Computed values

amorphous In-Ga-Zn-O (In:Ga:Zn = 3:1:1), In atom (bonded to 4 O and 1 H; to 5 O without the defect; 1.88 Å from the defect) at interstitial H (charge -1; as H on metal; nearest metals Ga at 1.8 Å, In at 1.9 Å, Zn at 3.0 Å, In at 3.4 Å and In at 3.4 Å) by LAK on r2SCAN geometries (remark: such values missed their lab check, which had only other elements; a learned potential made the glass; usually not the lowest form at this charge; the sign means little, as η is near 1) → quadrupole coupling constant C_Q of ¹¹⁵In -209 MHz
amorphous In-Ga-Zn-O (In:Ga:Zn = 3:1:2), In atom (bonded to 6 O; 3.12 Å from the defect) at an O vacancy with one H 3.6 Å away (charge -1; as H on metal; the missing O was bonded to 3 In and 1 Ga; the metals nearest to the vacant site are Zn at 1.5 Å, Ga at 1.6 Å, In at 2.5 Å, Zn at 2.8 Å and Zn at 3.5 Å) by HSE06 on r2SCAN geometries (remark: such values missed their lab check, which had only other elements; a learned potential made the glass; it may ionize in a larger cell; metals trap two of the electrons, and in HSE06 such forms are almost never as stable as charge +1) → quadrupole coupling constant C_Q of ¹¹⁵In 134 MHz
amorphous In-Ga oxide (In:Ga = 2:1), In atom (bonded to 5 O and 1 H; to 6 O without the defect; 2.07 Å from the defect) at an O vacancy holding one H (charge -1; as H on metal; the missing O was bonded to 3 In and 1 Ga; nearest metals In at 1.9 Å, Ga at 2.1 Å, In at 2.1 Å, In at 2.6 Å and In at 3.3 Å) by r2SCAN (remark: such values missed their lab check, which had only other elements; a learned potential made the glass; the structure isn't a minimum in HSE06; it may ionize in a larger cell; metals trap two of the electrons, and in HSE06 such forms are almost never as stable as charge +1) → quadrupole coupling constant C_Q of ¹¹⁵In -203 MHz, EFG asymmetry parameter η 0.07
amorphous In-Ga oxide (In:Ga = 1:5), In atom (bonded to 5 O; 3.42 Å from the defect) at an O vacancy (charge +2; the missing O was bonded to 3 Ga; nearest metals Ga at 2.2 Å, Ga at 2.3 Å, Ga at 2.3 Å, Ga at 3.4 Å and In at 3.4 Å) by r2SCAN (remark: such values missed their lab check, which had only other elements; a learned potential made the glass; the sign means little, as η is near 1) → quadrupole coupling constant C_Q of ¹¹⁵In 246 MHz, EFG asymmetry parameter η 0.94
In-Ga-O in the amorphous phase (In:Ga at. ratio 3:1), In atom (bonded to 5 O; 2.83 Å from the defect) at an O vacancy (charge +2; the missing O was bonded to 3 In; nearest metals In at 2.4 Å, In at 2.6 Å, In at 2.8 Å, In at 2.8 Å and Ga at 2.9 Å) by HSE06 on r2SCAN geometries (remark: such values missed their lab check, which had only other elements; a learned potential made the glass) → quadrupole coupling constant C_Q of ¹¹⁵In 202 MHz
amorphous In-Ga-Zn oxide (In:Ga:Zn = 5:1:3), In atom (bonded to 5 O; to 7 O without the defect; 3.69 Å from the defect) at interstitial H (charge -1; as a hydroxyl; nearest metals Ga at 2.3 Å, Zn at 2.4 Å, In at 2.7 Å, Zn at 2.8 Å and In at 2.9 Å) by r2SCAN (remark: such values missed their lab check, which had only other elements; a learned potential made the glass; it may ionize in a larger cell; metals trap two of the electrons, and in HSE06 such forms are almost never as stable as charge +1; includes a lasting rearrangement of the glass) → quadrupole coupling constant C_Q of ¹¹⁵In -198 MHz, EFG asymmetry parameter η 0.43
amorphous In-Ga-Zn oxide (In:Ga:Zn = 4:2:3), In atom (bonded to 4 O and 1 H; to 4 O without the defect; 2.03 Å from the defect) at an O vacancy holding one H (charge -1; as H on metal; the missing O was bonded to 2 In and 2 Zn; nearest metals In at 1.7 Å, In at 2.1 Å, Zn at 2.3 Å, Zn at 2.3 Å and In at 3.2 Å) by r2SCAN (remark: such values missed their lab check, which had only other elements; a learned potential made the glass; metals trap two of the electrons, and in HSE06 such forms are almost never as stable as charge +1) → quadrupole coupling constant C_Q of ¹¹⁵In -341 MHz, EFG asymmetry parameter η 0.42
amorphous In-Ga oxide (In:Ga = 1:2), In atom (bonded to 6 O at 2.10 to 2.33 Å), defect-free, quenched sample 4 by LAK on r2SCAN geometries (remark: such values missed their lab check, which had only other elements; a learned potential made the glass) → quadrupole coupling constant C_Q of ¹¹⁵In -153 MHz